Calculated properties

formula	symmetry	case	functional	remark	surface energy [J/m²]	measured
AlN3Sc2	C2/m, monoclinic	(001) surface plane, film thickness 11.8 Å	r²SCAN	-	2.17	-
AgCuAl3	P3m1	(11-20) surface, 6.3 Å film	GGA-PBEsol	-	0.99	-
rock-salt CNb	Fm-3m, cubic	(001) surface plane, film thickness 6.7 Å	PET-OMat-S (machine-learned potential)	-	1.16	CNb (Fm-3m): mean surface energy = 2.35 J/m²
CuPt-ordered AsGa2P	-	(11-20) surface plane, film thickness 5.9 Å	GGA-PBE	doubtful: it includes the strain energy of another functional's geometry	0.66	-
CoNbO4	C2/m	(100) surface, 11.5 Å film	PET-OMAD-S (machine-learned potential)	-	1.53	-
HfMoN2	P-6m2, hexagonal	(11-20) surface plane, film thickness 9.0 Å	GGA-PBEsol	-	1.51	-
AlBNP	P3m1	(11-20) surface, 6.3 Å film	MS2	doubtful: it includes the strain energy of another functional's geometry	1.42	-
Cs2I6Pd	I4/mmm, tetragonal	(100) surface plane, film thickness 18.5 Å	PET-MAD-S 1.6 (machine-learned potential)	-	0.12	-